Calculated properties

threefold-coordinated oxygen vacancy adjacent to Y in 4 nm HfO2 on 3.3 nm SiO2; DFT-HSE06; E_binding 0.747 eV
ordered Na0.25Li0.75H [Pm-3m]; DFT-HSE06; theoretical direct band gap 4.50 eV
Zr2TeO6 [C2/c]; r2SCAN+rVV10; theoretical direct band gap 2.21 eV
CuKrBr [P4/nmm]; r2SCAN+D4; total magnetic moment per atom 0.00 Bohr magnetons per atom
lithium yttrium platinum antimonide (LiYPtSb) [F-43m]; DFT-r2SCAN; theoretical bandgap energy 0.00 eV
beryllium rhodium oxide (BeRh2O4) [Fd-3m]; DFT-HSE06; theoretical bandgap energy 3.03 eV
Nd2O2(CO3) [Cmcm]; DFT-r2SCAN; formation energy per atom -2.98 eV atom⁻¹
CaPdH [P4/mmm], (111) surface; DFT-r2SCAN; surface energy 0.88 J m-2